crystal; symmetry; system; method; remark; result
silanol-terminated SiO2 (α-cristobalite, (101) face) with 4.9 single ≡Si–OH sites per nm²; -; "C atom (in C5H7NiO2; bonded to 3 H and C; one of 2 alike) of the adsorbed product of the step O-H* + Ni(acac)2 → O-Ni(acac)* + Hacac, surface coverage 0.61 nm⁻²"; PBEsol ΔSCF on r2SCAN+rVV10 geometries; "not checked against measurements; the product may have lower forms"; core-level C 1s binding-energy shift (relative to C bonded to 3 H and C in gaseous Ni(acac)2) 0.18 eV
bare monoclinic HfO2(-111); -; "C atom (bonded to 3 H and Al; C-Al 1.96 Å) of intact adsorbed AlMe3, coverage 0.76 per nm²"; HSE06 ΔSCF on r2SCAN+rVV10 geometries; not checked against measurements; C 1s core-electron binding energy shift (ΔCEBE) relative to C attached to 3 H and Al in an isolated Al(CH3)3 molecule -1.45 eV
bare (110)-oriented tungsten surface; -; "C atom (bonded to H and 2 C, and to W of the surface; one of 4 alike) of intact adsorbed MgCp2, surface coverage 0.88 nm⁻²"; RPBE ΔSCF on r2SCAN+rVV10 geometries; "not checked against measurements; partly dissociated, with a bond stretched by over 18%"; core-level C 1s binding-energy shift (relative to C bonded to H, 2 C and Mg in gaseous MgCp2, after adding the adsorbate-free surface's work function) -1.40 eV
α-Al2O3 with a hydroxylated (0001) facet carrying terminal OH at 5.1 nm⁻² and bridged OH at 5.1 nm⁻²; -; C atom (bonded to 2 C and N) of intact adsorbed aniline, surface coverage 0.73 nm⁻²; HSE06 ΔSCF on r2SCAN+rVV10 geometries; "not checked against measurements; at best metastable, as a reacted form is lower; a bond of the surface opens"; C 1s binding energy shift vs. C bound to N and 2 C in gaseous aniline 0.94 eV
p(2×1)-O/Mo(110) (0.5 ML, threefold hollow); -; "C atom (in C3H7O; bonded to H, O and 2 C) of reacted Ti(OiPr)4 (split into C9H21O3Ti (on Mo and O) and C3H7O (on Mo)), surface coverage 0.55 nm⁻²"; r2SCAN ΔSCF on r2SCAN+rVV10 geometries; "not checked against measurements; other products may be lower"; "core-level C 1s binding-energy shift (relative to C bonded to H, O and 2 C in gaseous Ti(OiPr)4, after adding the adsorbate-free surface's work function) -0.47 eV; initial-state part of the C 1s shift (relative to C bonded to H, O and 2 C in gaseous Ti(OiPr)4, after adding the adsorbate-free surface's work function) 1.46 eV; final-state (screening) part of the C 1s shift (relative to C bonded to H, O and 2 C in gaseous Ti(OiPr)4, after adding the adsorbate-free surface's work function) -1.93 eV"
hydroxylated anatase TiO2(001), with 4.7 terminal OH per nm²; -; "C atom (in C6H16N2Ti; bonded to 3 H and N; 2.2 Å above the adsorbate-free surface's top heavy atom) of the adsorbed product of the step O-H* + O-Ti(NEtMe)3* → (O)2Ti(NEtMe)2* + HNEtMe (earlier: Ti(NEtMe)4 binds at O-H and loses NEtMe as HNEtMe), coverage 0.78 per nm²"; r2SCAN ΔSCF on r2SCAN+rVV10 geometries; "not checked against measurements; the real surface's full reconstruction is left out; the product may have lower forms"; "core-level C 1s binding-energy shift (relative to C bonded to 3 H and N in gaseous Ti(NEtMe)4, a mean over 4 such atoms) -0.19 eV; initial-state part of the C 1s shift (relative to C bonded to 3 H and N in gaseous Ti(NEtMe)4, a mean over 4 such atoms) 0.76 eV; final-state (screening) part of the C 1s shift (relative to C bonded to 3 H and N in gaseous Ti(NEtMe)4, a mean over 4 such atoms) -0.95 eV"
bare GaAs(110) surface; -; "C atom (in CH3; bonded to 3 H, and to Ga of the surface) of the adsorbed product of the step AlMe3 → AlMe2* + Me*, surface coverage 0.74 nm⁻²"; r2SCAN ΔSCF on r2SCAN+rVV10 geometries; "not checked against measurements; the product may have lower forms"; "C 1s core-electron binding energy shift (ΔCEBE) relative to C attached to 3 H and Al in an isolated Al(CH3)3 molecule -1.50 eV; initial-state C 1s CLS (ref.: C bonded to 3 H and Al in gas-phase TMA, AlMe3) 0.70 eV; final-state part of the C 1s binding-energy shift vs. C bonded to 3 H and Al in gas-phase TMA -2.20 eV"
bare β-Si3N4 (0001) surface; -; "C atom (in C8H19N2Si; bonded to N and 3 C; one of 2 alike) of reacted SiH2(NHtBu)2 (split into C8H19N2Si (on N and Si), H (on Si) and 2 × H (on N)), surface coverage 0.67 nm⁻²"; PBEsol ΔSCF on r2SCAN+rVV10 geometries; "not checked against measurements; the surface is metastable, as it has a lower form; other products may be lower"; core-level C 1s binding-energy shift (relative to C bonded to N and 3 C in gaseous SiH2(NHtBu)2) 0.10 eV
bare AlN(10-10); -; "C atom (in C5H2F5O2; bonded to O and 2 C, and to N of the surface) of reacted hexafluoroacetylacetone (enol) (split into C5H2F5O2 (on Al and N) and F (on Al)), coverage 1.08 per nm²"; r2SCAN ΔSCF on r2SCAN+rVV10 geometries; "not checked against measurements; other products may be lower"; "C 1s core-level shift vs. gas-phase hexafluoroacetylacetone (reference C bonded to O and 2 C, 1.31, 1.36 and 1.52 Å from its non-H neighbours) -1.32 eV; initial-state part of the C 1s shift (relative to C bonded to O and 2 C in gaseous Hhfac, 1.31, 1.36 and 1.52 Å from its heavy neighbours) 0.18 eV; final-state (screening) part of the C 1s shift (relative to C bonded to O and 2 C in gaseous Hhfac, 1.31, 1.36 and 1.52 Å from its heavy neighbours) -1.50 eV"
Si(100)-(2×1) with the dangling bond of every dimer atom saturated by one H; -; "C atom (in C13H17HfO; bonded to 3 H and C; 3.8 Å above the adsorbate-free surface's top heavy atom) of the adsorbed product of the step Si-H* + Hf(MeCp)2Me(OMe) → Si-Hf(MeCp)2(OMe)* + CH4, surface coverage 0.85 nm⁻²"; PBEsol ΔSCF on r2SCAN+rVV10 geometries; "not checked against measurements; the product may have lower forms"; core-level C 1s binding-energy shift (relative to C bonded to 3 H and C in gaseous Hf(MeCp)2Me(OMe)) -0.40 eV
bare Ti(0001); -; "C atom (in C2H5O; bonded to 3 H and C) of reacted EtOH (split into C2H5O (on Ti) and H (on Ti)), coverage 0.84 per nm²"; RPBE ΔSCF on r2SCAN+rVV10 geometries; "not checked against measurements; other products may be lower"; core-level C 1s binding-energy shift (relative to C bonded to 3 H and C in gaseous EtOH, after adding the adsorbate-free surface's work function) -1.19 eV
SiO2 on 4H-SiC(11-20); -; "C atom (bonded to 1 C at 1.53 Å and 3 Si at 1.94 to 1.99 Å; 1.7 Å from the defect's centre; 5.4 Å into the 4H-SiC from the interface) at a Si vacancy (charge +2; 5.3 Å into the 4H-SiC from the interface) in a stack"; r2SCAN ΔSCF on HSE06 geometries; "atoms' shifts narrowly missed their lab check; one small model of the interface; atoms move off their sites"; ΔE_B(C 1s) relative to the mean E_B inside the 4H-SiC without the defect 1.72 eV
(111) surface of TiN with a full NH overlayer where the next nitrogen layer would lie; -; C atom (bonded to O, and to N of the surface) of intact adsorbed CO, surface coverage 1.08 nm⁻²; r2SCAN ΔSCF on r2SCAN+rVV10 geometries; "not checked against measurements; an idealized termination; a bond of the surface opens"; "C 1s BE shift (after adding the work function of the surface without adsorbates, reference: C attached to O in CO vapor) -5.89 eV; C 1s BE shift, initial-state part (adsorbate-free surface WF added, reference: C bonded to O in gas-phase CO) -0.13 eV; electronic relaxation part of the work-function-corrected carbon 1s XPS shift vs. C attached to O in CO vapour (Φ of the adsorbate-free surface added) -5.76 eV"
bare (111)-oriented aluminum surface; -; "C atom (bonded to 2 H, O and C; one of 4 alike) of intact adsorbed Si(OEt)4, surface coverage 0.91 nm⁻²"; PBEsol ΔSCF on r2SCAN+rVV10 geometries; "not checked against measurements; the hole is probably overscreened in this small cell"; core-level C 1s binding-energy shift (relative to C bonded to 2 H, O and C in gaseous Si(OEt)4, after adding the adsorbate-free surface's work function) -0.43 eV
bare (111)-oriented iridium surface; -; "C atom (in C7H9; bonded to H and 2 C, and to Ir of the surface; C-C 1.49 to 1.50 Å, C-surface Ir 2.12 Å) of the adsorbed product of the step Ru(EtCp)2 → Ru(EtCp)* + EtCp*, surface coverage 0.98 nm⁻²"; PBEsol ΔSCF on r2SCAN+rVV10 geometries; "not checked against measurements; the product may have lower forms"; core-level C 1s binding-energy shift (relative to C bonded to H, 2 C and Ru in gaseous Ru(EtCp)2, the lower in binding energy of 2 such, after adding the adsorbate-free surface's work function) -0.23 eV
bare (0001)-oriented cobalt surface; -; C atom (bonded to 3 H and C) of intact adsorbed BuSH, surface coverage 1.19 nm⁻²; RPBE ΔSCF on r2SCAN+rVV10 geometries; "not checked against measurements; at best metastable, as a reacted form is lower; the hole is probably overscreened in this small cell"; core-level C 1s binding-energy shift (relative to C bonded to 3 H and C in gaseous BuSH, after adding the adsorbate-free surface's work function) -0.85 eV
bare (111)-oriented rhodium surface; -; "C atom (in C4CrO4; bonded to O and Cr, and to 2 Rh of the surface) of reacted Cr(CO)6 (split into C4CrO4 (on Rh) and 2 × CO (on Rh)), surface coverage 1.01 nm⁻²"; RPBE ΔSCF on r2SCAN+rVV10 geometries; "not checked against measurements; other products may be lower"; C 1s CLS with the bare substrate's work function added, vs. gaseous Cr(CO)6 (C site bonded to O and Cr) -3.15 eV
Cl-terminated Si0.5Ge0.5(100)-(2×1) (one Cl per dimer atom); -; "C atom (in C8H24HfN4; bonded to 3 H and N; C-N 1.48 Å; one of 2 alike) of reacted Hf(NMe2)4 (turned into C8H24ClHfN4 (with Cl from the slab, on Si)), surface coverage 0.82 nm⁻²"; HSE06 ΔSCF on r2SCAN+rVV10 geometries; "not checked against measurements; one random arrangement of the alloy; other products may be lower"; core-level C 1s binding-energy shift relative to C bonded to 3 H and N in gaseous Hf(NMe2)4, a mean over 8 such atoms -0.30 eV
clean bixbyite In2O3(111) surface; -; "C atom (bonded to 2 H, N and C; C-N 1.46 Å, C-C 1.53 Å; one of 3 alike) of intact adsorbed Hf(NEtMe)4, surface coverage 0.56 nm⁻²"; r2SCAN ΔSCF on r2SCAN+rVV10 geometries; not checked against measurements; "C 1s CLS relative to C bonded to 2 H, one N and one C in an isolated Hf(NEtMe)4 molecule 0.00 eV; initial-state contribution to the C 1s core-level shift relative to C bonded to 2 H, N and C in gaseous Hf(NEtMe)4 0.87 eV; final-state relaxation contribution to the C 1s XPS shift relative to C bonded to 2 H, N and C in the gas-phase Hf(NEtMe)4 molecule -0.87 eV"
4H-SiC; P63mc; Si on C's site next to interstitial O, 4H polytype, charge 0, on the C site with 4 Si at 1.89 Å, atom: C with 4 Si at 1.80 to 1.95 Å and 1 O at 2.30 Å, 2.3 Å from the defect; HSE06 ΔSCF on r2SCAN geometries; such values missed their lab check; "C 1s core-level shift relative to the same site in the perfect crystal -0.48 eV; C 1s binding energy minus its site-averaged value in the defect-free lattice -0.50 eV"
a-Ta2O5 with OH coverage of 4.7 nm⁻²; -; "C atom (in C4H10Al; bonded to 3 H and C; C-C 1.53 Å) of the adsorbed product of the step O-H* + AlEt3 → O-AlEt2* + C2H6, surface coverage 0.79 nm⁻²"; PBEsol ΔSCF on r2SCAN+rVV10 geometries; "not checked against measurements; one small patch, and a learned potential made the glass; the surface is metastable, as it has a lower form; the product may have lower forms"; C 1s binding energy shift relative to C bonded to 3 H and C in gas-phase AlEt3 -1.17 eV
OH-terminated β-Ga2O3(010) with 5.8 terminal and 5.8 bridging hydroxyls per nm²; -; "C atom (in C4H10Ga; bonded to 2 H, C and Ga; C-C 1.54 Å, C-Ga 1.97 Å) of the adsorbed product of the step O-H* + GaEt3 → O-GaEt2* + C2H6, surface coverage 0.73 nm⁻²"; PBEsol ΔSCF on r2SCAN+rVV10 geometries; "not checked against measurements; the product may have lower forms"; C 1s XPS binding-energy shift relative to C bonded to 2 H, C and Ga in gas-phase TEG -1.09 eV
bare Cu(111); -; "C atom (in CO; bonded to O, and to 3 Cu of the surface) of the adsorbed product of the step CCTBA → CO* + C11H10Co2O5* (CCTBA dissociates at its Co-C bond), coverage 1.14 per nm²"; r2SCAN ΔSCF on r2SCAN+rVV10 geometries; "not checked against measurements; the product may have lower forms"; "core-level C 1s binding-energy shift (relative to C bonded to O and Co in gaseous CCTBA, a mean over 6 such atoms, after adding the adsorbate-free surface's work function) -2.76 eV; initial-state part of the C 1s shift (relative to C bonded to O and Co in gaseous CCTBA, a mean over 6 such atoms, after adding the adsorbate-free surface's work function) 0.39 eV; final-state (screening) part of the C 1s shift (relative to C bonded to O and Co in gaseous CCTBA, a mean over 6 such atoms, after adding the adsorbate-free surface's work function) -3.15 eV"
clean monoclinic ZrO2(-111) surface; -; C atom (bonded to 3 H and N, and to Zr of the surface) of intact adsorbed HfCp(NMe2)3, surface coverage 0.75 nm⁻²; PBEsol ΔSCF on r2SCAN+rVV10 geometries; not checked against measurements; carbon 1s binding energy relative to that of C bonded to 3 H and one N in cyclopentadienyl tris(dimethylamino)hafnium vapour -0.07 eV